{"compound": "Cd4Zn3Se7", "space_group": "Imm2", "method": "PET-OMAD-S+D3(BJ) (machine-learned potential)", "lowest zone-center optical phonon frequency (negative if imaginary) [cm⁻¹]": 27.68}
{"compound": "4H-silicon carbide", "system": "+2.25% biaxial strain in the (0001) plane, other dimensions held", "method": "non-SCC DFTB (tight binding)", "lowest zone-center optical phonon frequency (negative if imaginary) [cm⁻¹]": 189.5}
{"compound": "hexagonal boron arsenide", "space_group": "P6₃/mmc, hexagonal", "system": "+0.5% biaxial strain in the (0001) plane", "method": "rev-vdW-DF2", "lowest zone-center optical phonon frequency (negative if imaginary) [cm⁻¹]": 26.62}
{"compound": "tetragonal ordered Cu₂P₀.₅As₀.₅", "space_group": "P4mm, tetragonal", "method": "MACE-MPA-0 (machine-learned potential)", "lowest zone-center optical phonon frequency (negative if imaginary) [cm⁻¹]": 48.28}
{"compound": "Sc6Se2Te7", "space_group": "C2/m", "method": "PET-OMat-S+D3(BJ) (machine-learned potential)", "lowest zone-center optical phonon frequency (negative if imaginary) [cm⁻¹]": 57.51}
{"compound": "V2MnCoAs2", "space_group": "R3m", "system": "-1.5% biaxial strain in the (11-20) plane", "method": "DFT-PBE", "lowest zone-center optical phonon frequency (negative if imaginary) [cm⁻¹]": 141.8}
{"compound": "orthorhombic SiMoO₅", "space_group": "Amm2, orthorhombic", "method": "PET-OMAD-S (machine-learned potential)", "lowest zone-center optical phonon frequency (negative if imaginary) [cm⁻¹]": 123.0}
{"compound": "rhombohedral zinc germanium nitride", "space_group": "R-3m, rhombohedral", "method": "optB88-vdW", "lowest zone-center optical phonon frequency (negative if imaginary) [cm⁻¹]": 125.8}